{"formula": "Na2K3Se4I", "sg": "R3m, #160", "xc": "r2SCAN+rVV10", "mean atomic volume [Å^3/atom]": 32.4}
{"formula": "Cr2KF6", "sg": "P21/c, #14", "xc": "r2SCAN+U", "mean atomic volume [Å^3/atom]": 14.0}